Simulation summary

At the r2SCAN-D4/SMD//B3LYP-D4 level, attack by H2O2, with retention of its O–O bond, that ruptures the Sc–O bond of a Sc(OH)F(H2O)-OSc(OH)2(H2O) cluster representing Sc2O3 in aqueous medium (3 further explicit waters, etchant at 1 mol/L, a path on which the metal first binds the new group) (remark: this method missed its lab check; the metal has fewer neighbors than in many solids, so may react far more easily than its film; the metal may hold too few waters; ωB97M-V's barriers on metals are below measured ones; forms with a further bridge, which can be much lower, were left out) shows an activation free energy at 25 °C (largest rise from the reactants or any earlier minimum, on or off the pathway) of 39.4 kJ/mol and a log10 of the pseudo-first-order Eyring rate constant per bond in s⁻¹ at 25 °C and 1 mol/L etchant of 5.9.

At the r2SCAN-D4/SMD//B3LYP-D4 level, the oxidative attack of Br2 on the Si–Ge bond of the SiH2(GeH3)–GeH3 cluster model of SiGe in water (3 further explicit waters, etchant at 1 mol/L, one-step oxidation) (remark: this method missed its lab check; ωB97M-V's barriers for Ge and SiGe are far above those from measured etch rates) shows a ΔG‡(25 °C, largest rise from reactants or any earlier minimum) of 65.2 kJ/mol and a log10 of the pseudo-first-order Eyring rate constant per bond in s⁻¹ at 25 °C and 1 mol/L etchant of 1.4.

At the r2SCAN-D4/SMD//B3LYP-D4 level, Ge–O bond rupture upon HF2⁻ attack on the Ge-silicate model compound GeF3-OSi(OH)3 in aqueous media (3 further explicit waters, etchant at 1 mol/L, an alternative to the lowest path found, associative path) (remark: this method missed its lab check; rough, as a constrained structure stands in for a saddle) shows a ΔG‡(25 °C, largest rise from reactants or any earlier minimum) of 42.8 kJ/mol.

At the ωB97M-V/C-PCM//B3LYP-D4 level, Ta-N cleavage by F⁻(aq) in TaO(OH)2-NHTaO(OH)2 (oxidized Ta nitride surface, cluster model) (3 further explicit waters, etchant at 1 mol/L, a path on which the metal first binds the new group) (remark: this method missed its lab check; the metal has fewer neighbors than in many solids, so may react far more easily than its film; the metal may hold too few waters; ωB97M-V's barriers on metals are below measured ones; forms with a further bridge, which can be much lower, were left out) shows a ΔG‡(25 °C, largest rise from reactants or any earlier minimum) of 42.8 kJ/mol and a log10 of the pseudo-first-order Eyring rate constant per bond in s⁻¹ at 25 °C and 1 mol/L etchant of 5.3.

According to r2SCAN-D4/SMD//B3LYP-D4, the oxidative attack of HO2⁻ on the Si–Si bond of the SiF3–SiH(SiH3)2 cluster model of Si in water (3 further explicit waters, etchant at 1 mol/L, an alternative to the lowest path found, multistep oxidation) (remark: this method missed its lab check; rough, as a constrained structure stands in for a saddle) has a ΔG‡(25 °C, largest rise from reactants or any earlier minimum) of 19.8 kJ/mol.

At the LC-ωPBE-D3(BJ)/SMD//B3LYP-D4 level, Si cluster model SiH2(SiH3)-H undergoing Si-H oxidation by peroxyacetic acid in water (3 further explicit waters, etchant at 1 mol/L, one-step oxidation) (remark: this method missed its lab check) shows a ΔG‡(25 °C, largest rise from reactants or any earlier minimum) of 159.8 kJ/mol and a log10 of the pseudo-first-order Eyring rate constant per bond in s⁻¹ at 25 °C and 1 mol/L etchant of -15.2.

According to r2SCAN-D4/SMD//B3LYP-D4, the cleavage of the Ge–Ge bond in Ge(GeH3)(OH)2-GeH3 (Ge cluster model) by F⁻ in aqueous solution (4 further explicit waters, etchant at 1 mol/L, an alternative to the lowest path found, direct path with no adduct) (remark: this method missed its lab check; ωB97M-V's barriers for Ge and SiGe are far above those from measured etch rates) has a ΔG‡(25 °C, largest rise from reactants or any earlier minimum) of 100.3 kJ/mol.

According to DLPNO-CCSD(T)/CBS//B3LYP-D4 plus ωB97M-V/SMD solvation, HF2⁻/NH4⁺ etching of the Si-H bond of Si(OH)3-H in water (3 further explicit waters, etchant at 1 mol/L, its parts already together, associative path) (remark: this method missed its lab check) has a ΔG‡(25 °C, largest rise from reactants or any earlier minimum) of 65.8 kJ/mol and a log10 of the pseudo-first-order Eyring rate constant per bond in s⁻¹ at 25 °C and 1 mol/L preassociated etchant of 1.3.

According to r2SCAN-D4/SMD//B3LYP-D4, the aqueous cleavage of the Ge-O bond of Ge(OH)F2-OGe(OH)3 (a cluster model of GeO2) by HF2⁻ (3 further explicit waters, etchant at 1 mol/L, an alternative to the lowest path found, associative path) (remark: this method missed its lab check) has a ΔG‡(25 °C, largest rise from reactants or any earlier minimum) of 40.9 kJ/mol.

At the ωB97M-V/SMD//B3LYP-D4 level, the aqueous cleavage of the Si-Ge bond of Si(OH)-Ge at a corner of a ten-atom cage cut from silicon and capped with H, as on a (111) face, with Si elsewhere (a cluster model of SiGe) by HF (3 further explicit waters, etchant at 1 mol/L, associative path) (remark: this method missed its lab check; rough, as its top isn't a saddle; ωB97M-V's barriers for Ge and SiGe are far above those from measured etch rates) shows a ΔG‡(25 °C, largest rise from reactants or any earlier minimum) of 64.0 kJ/mol, a log10 of the pseudo-first-order Eyring rate constant per bond in s⁻¹ at 25 °C and 1 mol/L etchant of 1.6 and a log_10 of the second-order transition-state theory rate constant per bond in M⁻¹ s⁻¹ (25 °C, dilute limit) of 1.6.

According to LC-ωPBE-D3(BJ)/SMD//B3LYP-D4, the H3PO4-assisted hydrolysis of the Si–N bond of SiF2-NH in the SiF2NH(SiH2NH)3 ring (a silicon nitride cluster model) in aqueous solution (3 further explicit waters, etchant at 1 mol/L, associative path) (remark: this method missed its lab check; ωB97M-V's Si-N barriers are far below those from measured etch rates) has a ΔG‡(25 °C, largest rise from reactants or any earlier minimum) of 79.0 kJ/mol and a log10 of the pseudo-first-order Eyring rate constant per bond in s⁻¹ at 25 °C and 1 mol/L etchant of -1.0.

At the LC-ωPBE-D3(BJ)/SMD//B3LYP-D4 level, aqueous Si-Br bond breaking on post-halogen-etch Si (Si(SiH3)3-Br cluster) with HF as the attacking species (1 further explicit water, etchant at 1 mol/L, associative path) (remark: this method missed its lab check) shows a ΔG‡(25 °C, largest rise from reactants or any earlier minimum) of 41.6 kJ/mol and a log10 of the pseudo-first-order Eyring rate constant per bond in s⁻¹ at 25 °C and 1 mol/L etchant of 5.5.

At the ωB97M-V/SMD//B3LYP-D4 level, the aqueous cleavage of the Si-O bond of Si(OH)2-O in the ring Si(OH)2O(SiH2O)2 (a cluster model of strained SiO2) by water (helped by NH3) (3 further explicit waters, etchant at 1 mol/L, an alternative to the lowest path found, associative path) (remark: this method missed its lab check) shows a ΔG‡(25 °C, largest rise from reactants or any earlier minimum) of 53.3 kJ/mol.

At the r2SCAN-D4/SMD//B3LYP-D4 level, the aqueous cleavage of the Si-N bond of Si(NHSiH3)2(OH)-NHSiH3 (a cluster model of silicon nitride) by acetic acid (3 further explicit waters, etchant at 1 mol/L, associative path) (remark: this method missed its lab check; ωB97M-V's Si-N barriers are far below those from measured etch rates) shows a ΔG‡(25 °C, largest rise from reactants or any earlier minimum) of 49.8 kJ/mol and a log10 of the pseudo-first-order Eyring rate constant per bond in s⁻¹ at 25 °C and 1 mol/L etchant of 4.1.

According to r2SCAN-D4/SMD//B3LYP-D4, In–O bond cleavage in In(OH)2(H2O)-OIn(OH)2(H2O) (a cluster model of In2O3) by H2SO4 in aqueous solution (3 further explicit waters, etchant at 1 mol/L, its parts already together, an alternative to the lowest path found, a path on which the metal first binds the new group) (remark: this method missed its lab check; the metal has fewer neighbors than in many solids, so may react far more easily than its film; the metal may hold too few waters; ωB97M-V's barriers on metals are below measured ones; forms with a further bridge, which can be much lower, were left out) has a ΔG‡(25 °C, largest rise from reactants or any earlier minimum) of 54.4 kJ/mol.

At the ωB97M-V/C-PCM//B3LYP-D4 level, the wet-etch step in which aqueous H3O⁺ cleaves the Si-Si bond of the Si cluster model SiH(SiH3)F-SiH3 by acid hydrolysis (3 further explicit waters, etchant at 1 mol/L, associative path) (remark: this method missed its lab check; probably too high, as the hydronium must stay beside the bond) shows a ΔG‡(25 °C, largest rise from reactants or any earlier minimum) of 184.1 kJ/mol and a log10 of the pseudo-first-order Eyring rate constant per bond in s⁻¹ at 25 °C and 1 mol/L etchant of -19.5.

At the ωB97M-V/C-PCM//B3LYP-D4 level, aqueous-phase oxidation of the Si-Si bond of SiH(OSiH3)2-SiH3 (Si native-oxide cluster model) by H2O2 + NH3 (3 further explicit waters, etchant at 1 mol/L, its parts already together, multistep oxidation) (remark: this method missed its lab check; rough, as its top isn't a saddle) shows a ΔG‡(25 °C, largest rise from reactants or any earlier minimum) of 66.5 kJ/mol and a log10 of the pseudo-first-order Eyring rate constant per bond in s⁻¹ at 25 °C and 1 mol/L preassociated etchant of 1.1.

According to LC-ωPBE-D3(BJ)/SMD//B3LYP-D4, the aqueous reaction between the HF2⁻ anion and Si(SiH3)3-H (a cluster analogue of silicon) that breaks the Si–H bond (4 further explicit waters, etchant at 1 mol/L, associative path) (remark: this method missed its lab check) has a ΔG‡(25 °C, largest rise from reactants or any earlier minimum) of 88.4 kJ/mol and a log10 of the pseudo-first-order Eyring rate constant per bond in s⁻¹ at 25 °C and 1 mol/L etchant of -2.7.

According to PBE0-D3(BJ)/SMD//B3LYP-D4, HF/H3O⁺-mediated cleavage of the Ti–N bond in aqueous solution (oxidised titanium nitride surface modelled as a TiF3-NHTi(OH)3 cluster) (3 further explicit waters, etchant at 1 mol/L, its parts already together, a path on which the metal first binds the new group) (remark: this method missed its lab check; the metal has fewer neighbors than in many solids, so may react far more easily than its film; the metal may hold too few waters; ωB97M-V's barriers on metals are below measured ones; forms with a further bridge, which can be much lower, were left out) has a ΔG‡(25 °C, largest rise from reactants or any earlier minimum) of 37.9 kJ/mol and a log10 of the pseudo-first-order Eyring rate constant per bond in s⁻¹ at 25 °C and 1 mol/L preassociated etchant of 6.2.

At the DLPNO-CCSD(T)/CBS//B3LYP-D4 plus ωB97M-V/SMD solvation level, the aqueous cleavage of the Si-O bond of Si(OH)F2-OH by H2F3⁻ (3 further explicit waters, etchant at 1 mol/L, an alternative to the lowest path found, associative path) (remark: this method missed its lab check) shows a ΔG‡(25 °C, largest rise from reactants or any earlier minimum) of 34.0 kJ/mol.

According to ωB97M-V/SMD//B3LYP-D4, the breaking of the Si-N bond by OH⁻(aq) in SiN_x modeled as the cluster Si(OH)3-NHSiH3 (2 further explicit waters, etchant at 1 mol/L, associative path) (remark: this method missed its lab check; ωB97M-V's Si-N barriers are far below those from measured etch rates) has a ΔG‡(25 °C, largest rise from reactants or any earlier minimum) of 53.4 kJ/mol, a log10 of the pseudo-first-order Eyring rate constant per bond in s⁻¹ at 25 °C and 1 mol/L etchant of 3.4 and a log_10 of the second-order transition-state theory rate constant per bond in M⁻¹ s⁻¹ (25 °C, dilute limit) of 6.8.

According to ωB97M-V/C-PCM//B3LYP-D4, the rupture of the Si–N bond of Si(NH2)(OH)2-N(SiH3)2 (a molecular model of silicon nitride) by the HF2⁻ anion together with the NH4⁺ cation in water (3 further explicit waters, etchant at 1 mol/L, its parts already together, associative path) (remark: this method missed its lab check; probably overstates the barrier, as another protonated group would leave first; ωB97M-V's Si-N barriers are far below those from measured etch rates) has a ΔG‡(25 °C, largest rise from reactants or any earlier minimum) of 34.1 kJ/mol and a log10 of the pseudo-first-order Eyring rate constant per bond in s⁻¹ at 25 °C and 1 mol/L preassociated etchant of 6.8.

According to LC-ωPBE-D3(BJ)/SMD//B3LYP-D4, the aqueous cleavage of the Si-Si bond of Si(OH)-Si at a corner of a ten-atom cage cut from silicon and capped with H, as on a (111) face (a cluster model of silicon) by F⁻ with NH4⁺ (3 further explicit waters, etchant at 1 mol/L, its parts already together, associative path) (remark: this method missed its lab check) has a ΔG‡(25 °C, largest rise from reactants or any earlier minimum) of 89.1 kJ/mol and a log10 of the pseudo-first-order Eyring rate constant per bond in s⁻¹ at 25 °C and 1 mol/L preassociated etchant of -2.8.

At the PBE0-D3(BJ)/SMD//B3LYP-D4 level, aqueous hydrolysis of the Si–O bond in the Hf silicate model cluster Si(OH)3-OHf(OH)3 with the assistance of H3PO4 (3 further explicit waters, etchant at 1 mol/L, an alternative to the lowest path found, associative path) (remark: this method missed its lab check; the metal has fewer neighbors than in many solids, so may react far more easily than its film; the metal may hold too few waters; forms with a further bridge, which can be much lower, were left out) shows a ΔG‡(25 °C, largest rise from reactants or any earlier minimum) of 86.2 kJ/mol.

According to ωB97M-V/C-PCM//B3LYP-D4, HF-induced Si–O bond scission in Si(CH3)(OH)2–OSiH3 (low-k OSG cluster model) in water (2 further explicit waters, etchant at 1 mol/L, associative path) (remark: this method missed its lab check) has a ΔG‡(25 °C, largest rise from reactants or any earlier minimum) of 81.2 kJ/mol and a log10 of the pseudo-first-order Eyring rate constant per bond in s⁻¹ at 25 °C and 1 mol/L etchant of -1.4.

At the LC-ωPBE-D3(BJ)/SMD//B3LYP-D4 level, Ge–Si bond cleavage in GeH(SiH3)2-SiH3 (a cluster model of SiGe) by NH2O⁻ in aqueous solution (3 further explicit waters, etchant at 1 mol/L, direct path with no adduct) (remark: this method missed its lab check; ωB97M-V's barriers for Ge and SiGe are far above those from measured etch rates) shows a ΔG‡(25 °C, largest rise from reactants or any earlier minimum) of 147.6 kJ/mol and a log10 of the pseudo-first-order Eyring rate constant per bond in s⁻¹ at 25 °C and 1 mol/L etchant of -13.1.

At the ωB97M-V/C-PCM//B3LYP-D4 level, oxidation in aqueous solution of the Si-Si bond in SiH2-Si on an edge of a ten-silicon-atom cage capped with H, mimicking a (100) face, by CH3C(O)OOH together with HF (3 further explicit waters, etchant at 1 mol/L, its parts already together, multistep oxidation) (remark: this method missed its lab check) shows a ΔG‡(25 °C, largest rise from reactants or any earlier minimum) of 133.3 kJ/mol and a log10 of the pseudo-first-order Eyring rate constant per bond in s⁻¹ at 25 °C and 1 mol/L preassociated etchant of -10.6.

At the r2SCAN-D4/SMD//B3LYP-D4 level, the oxidation by aqueous ClO⁻ of the Si-Si back bond of Si(OH)-Si at a corner of an H-capped Si10 cluster ((111) model) (3 further explicit waters, etchant at 1 mol/L, one-step oxidation) (remark: this method missed its lab check; only the oxidant's O transfer was searched, and its Cl transfer may be much faster) shows a ΔG‡(25 °C, largest rise from reactants or any earlier minimum) of 35.4 kJ/mol and a log10 of the pseudo-first-order Eyring rate constant per bond in s⁻¹ at 25 °C and 1 mol/L etchant of 6.6.

According to DLPNO-CCSD(T)/CBS//B3LYP-D4 plus ωB97M-V/SMD solvation, the wet-etch reaction in which aqueous OH⁻ breaks the Ge-Ge bond of germanium modeled as a GeH2(GeH3)-GeH3 cluster (no further explicit waters, etchant at 1 mol/L, an alternative to the lowest path found, direct path with no adduct) (remark: this method missed its lab check; with so few waters the barrier may be far off; ωB97M-V's barriers for Ge and SiGe are far above those from measured etch rates) has a ΔG‡(25 °C, largest rise from reactants or any earlier minimum) of 86.3 kJ/mol.

According to LC-ωPBE-D3(BJ)/SMD//B3LYP-D4, Ti(OH)3–OTi(OH)3 + H3O⁺(aq) (Ti–O acid hydrolysis, TiO2 cluster model) (6 further explicit waters, etchant at 1 mol/L, hydrolysis) (remark: this method missed its lab check; the metal has fewer neighbors than in many solids, so may react far more easily than its film; the metal may hold too few waters; ωB97M-V's barriers on metals are below measured ones; forms with a further bridge, which can be much lower, were left out) has a ΔG‡(25 °C, largest rise from reactants or any earlier minimum) of 43.4 kJ/mol and a log10 of the pseudo-first-order Eyring rate constant per bond in s⁻¹ at 25 °C and 1 mol/L etchant of 5.2.

At the ωB97M-V/C-PCM//B3LYP-D4 level, Si–O bond cleavage in Si(OH)3-OSiH3 (a cluster model of SiO2) by HF2⁻ in aqueous solution (6 further explicit waters, etchant at 1 mol/L, associative path) (remark: this method missed its lab check) shows a ΔG‡(25 °C, largest rise from reactants or any earlier minimum) of 60.8 kJ/mol and a log10 of the pseudo-first-order Eyring rate constant per bond in s⁻¹ at 25 °C and 1 mol/L etchant of 2.1.

According to ωB97M-V/C-PCM//B3LYP-D4, Si-O bond breaking by F⁻(aq) in SiO2 modeled as a Si(OSiH3)F2-OSiH3 cluster (2 further explicit waters, etchant at 1 mol/L, a second alternative to the lowest path found, associative path) (remark: this method missed its lab check; rough, as a constrained structure stands in for a saddle) has a ΔG‡(25 °C, largest rise from reactants or any earlier minimum) of 65.1 kJ/mol.